At the PBEsol on r2SCAN+rVV10 geometries level, a Pca2_1 Hf0.5Zr0.5O2 (001) slab in vacuum (6 cation layers) (polar axis c, Hf and Zr in alternate planes, with 2 × (O added as a peroxide) on each face per 26 Å² cell, faces named by its polarization as cut) (remark: not checked against measurements; the film left that phase as it relaxed, and what it became depends on the search) shows a surface excess energy per unit area relative to the parent crystal and gaseous O2 at 0 K, averaged over both sides of 1.758 J m-2, a total energy referenced to the bulk monoclinic (P21/c) crystal and isolated O2 molecules at T = 0 K of 539.5 meV per cation and a difference in vacuum energy level, positively poled face minus negatively poled face of -1.00 eV. At the PBEsol on r2SCAN+rVV10 geometries level, a free-standing (011) film of 8 cation layers cut from polar orthorhombic (Pca21) ZrO2 (polar axis c, at -1.5% biaxial strain, bare, faces named by its polarization as cut) (remark: not checked against measurements; the film left that phase as it relaxed, and what it became depends on the search) shows a (E_slab − N·E_bulk)/(2A), with E_bulk at the same strain as the slab of 1.147 J m-2, a total energy referenced to the zero-strain bulk monoclinic phase (space group P21/c) of 391.5 meV per cation and a difference in vacuum energy level, positively poled face minus negatively poled face of 0.00 eV. At the HSE06 on r2SCAN+rVV10 geometries level, a free-standing (001) film of 6 cation layers cut from tetragonal (P42/nmc) HfO2 (indexed on a 3.6 × 3.6 × 5.2 Å cell, with 1 NH3 taken up on each face per 25 Å² cell) (remark: not checked against measurements; the film left that phase as it relaxed, and what it became depends on the search) shows a surface excess energy per unit area relative to the parent crystal and gaseous NH3 at 0 K, averaged over both sides of 0.418 J m-2, a total energy referenced to the bulk monoclinic (P21/c) crystal and isolated NH3 molecules at T = 0 K of 265.3 meV per cation and a reaction energy per NH3 taken up by the bare film (negative if exothermic) of -1.445 eV. At the LDA on r2SCAN+rVV10 geometries level, a wurtzite AlN (0001) slab model (space group P63mc, 2 cation layers, no substrate) (2×2 cell, with 1 × (N³⁻ added on the positive face and N³⁻ taken off on the negative face) per 33 Å² cell, faces named by its polarization as cut) (remark: not checked against measurements; unsure, as the film's gap is nearly or fully closed in r2SCAN+rVV10; the film left that phase as it relaxed, and what it became depends on the search; the phase may yet survive in DFT) shows a slab energy in excess of the bulk crystal divided by the total area of both surfaces of 3.218 J m-2, a formation energy E_f with respect to bulk wurtzite (P63mc) of 1673.4 meV per cation and a difference in vacuum energy level, positively poled face minus negatively poled face of 0.42 eV.